DFT results

At the r2SCAN level, X2-Er2SiO5 (C2/c) shows an elastic constant C46 of 15.0 GPa.
At the r2SCAN level, Ta3Ru (Pm-3n) shows an E_form of -0.3 eV per atom.
According to r²SCAN+rVV10 shifted to the HSE06 gap, K₃Gd(C₂O₄)₃·3H₂O (#2) has a refractive index at 589 nm at 36° to the c axis of 1.54, a n (λ = 589 nm, E at 42° to a) of 1.59 and a refractive index at 589 nm in a direction 32° from the b axis of 1.68.
At the r2SCAN level, TiCu₆Al₆ (#71) shows a Ti 3d PDOS at EF (states/eV/Ti atom) of 0.98, a Cu 3d PDOS at EF (states/eV/Cu atom) of 0.064 and an Al 3p PDOS at EF (states/eV/Al atom) of 0.20.